{"formula": "anatase-based superlattice with TiO2 and HfO2 layers parallel to the (001) plane", "case": "1 and 1 cation planes in turn, stress-free, space group C2, the ideal anatase cell's axes a ≤ b", "xc": "DFT-LDA", "remark": "the same calculation in PBEsol on the r2SCAN+rVV10 structure missed its lab check", "ε∞,aa": 5.39, "electronic dielectric constant ε∞ along b": 5.39, "optical permittivity ε∞ along c": 4.93}
{"formula": "monoclinic zirconia", "case": "nitrogen interstitial (N(i)), charge +2, spin 1/2, about C1 symmetry, nucleus: Zr with 7 O at 2.03 to 2.28 Å, 2.96 Å from the atom with the most spin", "xc": "PBEsol on HSE06 geometries", "remark": "the isotropic part is numerically unsure by about 3 MHz; the isotropic part lacks core polarization", "a_iso(⁹¹Zr) [MHz]": -17.1}
{"formula": "the reaction Ti(NH)Cl3* + H* → Ti(NH)Cl2* + HCl* on N/Ti-terminated TiN(100)", "xc": "RPBE//rev-vdW-DF2", "remark": "only an estimate, as no saddle converged; a reactant or product has no intact minimum", "ΔE‡ from the separately adsorbed reactants [eV]": 2.56}
{"formula": "surface reaction Co(CH2CHCH2)(CO)_ads → Co(CH2CHCH2)_ads + CO_ads on CoSi2(111), Si termination", "xc": "RPBE//rev-vdW-DF2", "forward barrier Ea,fwd, referenced to the adsorbed reactant [eV]": 0.33}
{"formula": "interstitial O in non-crystalline In-Zn oxide of metal ratio In:Zn = 5:1", "case": "at a site where it rests at charge 0 as a peroxide ion, with O bonded to Zn at 2.05 Å, In at 2.30 Å, In at 2.37 Å, and O bonded to In at 2.12 Å, In at 2.23 Å, In at 2.39 Å, Fermi level at the conduction band minimum, against ½O2", "xc": "HISS", "remark": "a learned potential made the glass; not checked against measurements, and a related check on crystals missed; one site in one model", "energy of formation for charge state 0 [eV]": 0.96, "energy of formation for charge state -2 [eV]": -1.18}
{"formula": "the gas-phase reaction MoOF2 → MoF2 + O", "xc": "r2SCAN-D4//PBE0-D3(BJ)", "remark": "not checked against measurements", "molar enthalpy of reaction at 298 K [kJ/mol]": 669.1}
{"formula": "pristine β-Ga2O3(010)", "case": "ligand transfer O* + PCl3 → O-PCl2* + Cl*, which hands Cl to a top Ga atom (originally bonded to 3 O), 1.37 nm² cell", "xc": "r2SCAN+rVV10", "remark": "the surface is metastable, as it has a lower form", "zero-point correction to the adsorption energy before reaction [eV]": 0.04, "zero-point vibrational energy correction to the reaction energy, separated reactants to product [eV]": 0.04}
{"formula": "protolytic elimination of HCl from SiH2Cl2 + CH3OH to form SiH2ClOCH3 in the gas phase", "xc": "ωB97X-D3(BJ)", "length of the reacting Si–Cl bond in the first reactant [Å]": 2.04, "Mayer bond order of the first reactant's reacting silicon–chlorine bond": 1.18, "atomic charge of Si in the first reactant from Hirshfeld population analysis [e]": 0.35, "length of the hydrogen–oxygen bond that reacts in the second reactant [Å]": 0.96, "MBO of the reacting H–O bond in reactant 2": 0.98}
{"formula": "cyclo[CH(Si)CHCHCHCH] adsorbate on the Si-terminated PtSi(011) facet (axes b < a < c)", "xc": "optB88-vdW//rev-vdW-DF2", "remark": "the same calculation in rev-vdW-DF2 missed its lab check", "ΔE_form with SiH4, CH4 and H2 gases as the energy reference [eV]": 4.67}
{"formula": "transfer of the (CH3)3CN ligand from adsorbed W((CH3)3CN) to the W(110) surface, giving W* and (CH3)3CN*", "xc": "optB88-vdW//rev-vdW-DF2", "remark": "this method puts whole depositions too far uphill; a bond is so stretched that an adsorbate may be little more than its pieces; a ligand is bound by another atom than usual", "energy of reaction with all species adsorbed separately [eV]": -0.19}
{"formula": "Si(CH3)(OC(CF3)(CHC(CF3)(O))) on Ru(0001)", "xc": "rev-vdW-DF2", "shortest Si-Ru distance (adsorbate Si, surface Ru) [Å]": 2.35, "shortest C-Ru distance (adsorbate C, surface Ru) [Å]": 2.12, "shortest O-Ru distance (adsorbate O, surface Ru) [Å]": 2.21, "intra-adsorbate C–Si bond length [Å]": 1.87, "intra-adsorbate Si–O bond length [Å]": 1.68, "longest O-C bond length in the adsorbate [Å]": 1.40}
{"formula": "InGaZnO4 in the amorphous phase", "case": "In atom (bonded to 5 O and 1 H; to 6 O without the defect; 2.14 Å from the defect) at an O vacancy holding two H (charge +2; as one H on metal and a hydroxyl; the missing O was bonded to 2 In and 1 Ga; nearest metals Ga at 1.8 Å, In at 2.1 Å, In at 3.0 Å, Ga at 3.7 Å and Ga at 3.7 Å)", "xc": "r2SCAN meta-GGA", "remark": "not checked against measurements; a learned potential made the glass; without the cell's charged background, about 0.2 eV higher per unit of positive charge; with the core hole its sign may differ", "initial-state In 1s core-level binding energy shift relative to the In average in the defect-free film [eV]": 0.15, "defect-induced initial-state shift in the In 1s binding energy of the same atom [eV]": 0.65}
{"formula": "the reaction H2O2* → OOH* + H* on Ir(111)", "xc": "r2SCAN+rVV10//rev-vdW-DF2", "remark": "the same calculation in rev-vdW-DF2 missed its lab check; further bonds break past the saddle", "forward barrier Ea,fwd, referenced to the adsorbed reactant [eV]": 0.63, "TS energy vs. gas-phase reactant [eV]": -0.22}
{"formula": "HfCl4 adsorbate on the (110) face of fluorinated rutile TiO2, 5.2 terminal F/nm² and 5.2 bridging F/nm²", "case": "coverage 0.87 per nm², intact", "xc": "rev-vdW-DF2//r2SCAN+rVV10", "remark": "not checked against measurements; depends on the slab's thickness; the surface is metastable, as it has a lower form", "adsorption energy (negative if bound) [eV]": -0.42}
{"formula": "AlN(0001), with NH2 on three in four of the top Al atoms and NH3 on the rest", "case": "reaction Mo(cht)(CO)3 → Mo(cht)(CO)2* + CO (Mo(cht)(CO)3 = tricarbonyl(cycloheptatriene)molybdenum), 1.00 nm² cell", "xc": "HSE06-D3(BJ)//r2SCAN+rVV10", "remark": "r2SCAN+rVV10 missed its lab check on barriers; the polar slab has an unscreened field", "surface reaction barrier starting from the adsorbed state [eV]": 1.76, "transition-state level, with the zero of energy at the separated reactants [eV]": 1.01}
{"formula": "SiO* dissociation to O* and Si* on the Rh(211) surface", "xc": "r2SCAN+rVV10//rev-vdW-DF2", "remark": "not checked against measurements; the slab's lower magnetic state isn't used", "energy of reaction with all species adsorbed separately [eV]": 0.35}